gas-phase reaction La(OEt)3 + H2O → La(OH)(OEt)2 + EtOH by r²SCAN-D4//PBE0-D3(BJ) (remark: not checked against measurements; the saddle lies below the separated products; the reactants first form a complex; the barrier from the reactants' complex may be much higher) -> enthalpy of activation at 298 K (one step, relative to separated reactants) -65.8 kJ/mol
gas-phase reaction MoH2Cp2 + Si(OH)(OSiH3)3 → MoH(OSi(OSiH3)3)Cp2 + H2, second reactant: a molecular model of a lone silanol; surface modeled: silica by PBE0-D3(BJ)//ωB97X-D3(BJ) (remark: not checked against measurements) -> H(TS) − H(separated reactants) at 298 K on the singlet (S = 0) surface 149.4 kJ/mol
the gas-phase reaction Ge(OiPr)2 → GeH(OiPr) + Me2CO by ωB97M-V//PBE0-D3(BJ) (remark: not checked against measurements; the saddle lies below the separated products) -> ΔH‡_298K for a single step 130.4 kJ/mol, Gibbs activation energy of the one-step reaction at 298 K and 1 bar 132 kJ/mol, Gibbs activation energy of the one-step reaction at 500 K and 1 bar 132 kJ/mol, Gibbs activation energy of the one-step reaction at 700 K and 1 bar 132 kJ/mol
gas-phase reaction In(NHMe)3 → InH(NHMe)2 + HN=CH2 by ωB97M-V//PBE0-D3(BJ) (remark: not checked against measurements) -> ΔH‡_298K for a single step 165.7 kJ/mol, Gibbs activation energy of the one-step reaction at 298 K and 1 bar 169 kJ/mol, Gibbs activation energy of the one-step reaction at 500 K and 1 bar 170 kJ/mol, Gibbs activation energy of the one-step reaction at 700 K and 1 bar 171 kJ/mol
the gas-phase reaction InH2(NEtMe) → InH3 + MeN=CHMe by PBE0-D3(BJ) (remark: not checked against measurements) -> ΔH‡_298K for a single step 125.7 kJ/mol, one-step entropy change on activation at 298 K and 1 bar -3 J/(mol K)
gas-phase reaction InH2(NEtMe) → InH2(NHMe) + C2H4 by ωB97M-V//PBE0-D3(BJ) (remark: not checked against measurements) -> ΔH‡_298K for a single step 278.3 kJ/mol, Gibbs activation energy of the one-step reaction at 298 K and 1 bar 275 kJ/mol, Gibbs activation energy of the one-step reaction at 500 K and 1 bar 273 kJ/mol, Gibbs activation energy of the one-step reaction at 700 K and 1 bar 272 kJ/mol
the gas-phase reaction Mg(EtCp)2 + HF → Mg(EtCp)F + EtCpH by ωB97M-V//PBE0-D3(BJ) (remark: not checked against measurements; the saddle lies below the separated products; the reactants first form a complex; the barrier from the reactants' complex may be much higher) -> enthalpy of activation at 298 K (one step, relative to separated reactants) -30.1 kJ/mol, activation Gibbs energy ΔG‡ at 298 K and 1 bar for a single step, with separated reactants as the zero of energy 11 kJ/mol, activation Gibbs energy ΔG‡ at 500 K and 1 bar for a single step, with separated reactants as the zero of energy 40 kJ/mol, activation Gibbs energy ΔG‡ at 700 K and 1 bar for a single step, with separated reactants as the zero of energy 69 kJ/mol
vapor-phase reaction of Pt(acac)2 with AlH3 to form PtH(acac) and AlH2(acac), acac: acetylacetonate by PBE0-D3(BJ)//ωB97X-D3(BJ) (remark: not checked against measurements; a far lower saddle may exist) -> H(TS) − H(separated reactants) at 298 K on the singlet (S = 0) surface -23.7 kJ/mol
gas-phase reaction HfCp2Cl2 + HF → HfCp2FCl + HCl by CCSD(T)//PBE0-D3(BJ) (remark: not checked against measurements; the barrier from the reactants' complex may be much higher) -> enthalpy of activation at 298 K (one step, relative to separated reactants) 25.6 kJ/mol
gas-phase reaction Mg(NHMe)2 → MgH(NHMe) + HN=CH2 by ωB97M-V//PBE0-D3(BJ) (remark: not checked against measurements; the saddle lies below the separated products) -> ΔH‡_298K for a single step 132.1 kJ/mol, Gibbs activation energy of the one-step reaction at 298 K and 1 bar 135 kJ/mol, Gibbs activation energy of the one-step reaction at 500 K and 1 bar 137 kJ/mol, Gibbs activation energy of the one-step reaction at 700 K and 1 bar 138 kJ/mol
gas-phase reaction of Co(CH2CHCH2)(CO)2 with HCl giving the oxidative-addition product CoH(CH2CHCH2)Cl(CO)2 by ωB97M-V//ωB97X-D3(BJ) (remark: this method missed its lab check on activation energies) -> H(TS) − H(separated reactants) at 298 K on the singlet (S = 0) surface 33.0 kJ/mol
the gas-phase reaction Co(acac)(CO)2 + H2 → CoH(CO)2 + Hacac, acac: acetylacetonato by PBE0-D3(BJ) (remark: not checked against measurements; the saddle lies below the separated products; a ground state's spin is unsure; oxidative addition wasn't searched) -> enthalpy of activation at 298 K (one step, relative to separated reactants) 87.6 kJ/mol, ΔS‡ (298 K, 1 bar), one step, relative to separated reactants -107 J/(mol K)